{"compound": "Ga6Mg5Zn", "space_group": "Immm, #71", "system": "indium at the magnesium position (In_Mg) (site 1 of 3), 1 in 15", "method": "GAM", "remark": "doubtful: it includes the strain energy of another functional's geometry", "substitution energy E_sub [eV]": 0.3}
{"compound": "TaMo3C2N2", "space_group": "P-6m2", "system": "Cl substituting for C, 1 in 8", "method": "hybrid DFT (HSE06)", "substitution energy E_sub [eV]": 2.1}
{"compound": "BaO3RhSr", "space_group": "C2/m, #12", "system": "sulfur at the oxygen position (S_O) (site 2 of 3), 1 in 18", "method": "DFT (r2SCAN)", "substitution energy E_sub [eV]": 2.2}
{"compound": "Y2RuCo", "space_group": "P4/mmm", "system": "Rh substituting for Co, 1 in 8", "method": "DFT (r2SCAN)", "remark": "doubtful: the cells may be in different spin or electronic states, so their differences needn't come from the stated change", "substitution energy E_sub [eV]": -3.4}
{"compound": "Ba2Cu3MgSb4", "space_group": "C222, #21", "system": "platinum at the copper position (Pt_Cu) (4-fold site), 1 in 9", "method": "BEEF-vdW", "remark": "doubtful: it includes the strain energy of another functional's geometry", "substitution energy E_sub [eV]": -0.5}
{"compound": "B2CLa", "space_group": "R-3m, #166", "system": "yttrium at the lanthanum position (Y_La) (3-fold site), 1 in 6", "method": "SevenNet-l3i5 (machine-learned potential)", "substitution energy E_sub [eV]": -0.2}
{"compound": "GaN4Sc3", "space_group": "C2/m, #12", "system": "tin at the gallium position (Sn_Ga), 1 in 4", "method": "DFT-PBEsol", "substitution energy E_sub [eV]": 0.9}
{"compound": "Al3As3GaP", "space_group": "Amm2, #38", "system": "cadmium at the aluminum position (Cd_Al) (next to 4 As), 1 in 18", "method": "hybrid DFT (HSE06)", "remark": "doubtful: it includes the strain energy of another functional's geometry", "substitution energy E_sub [eV]": 2.2}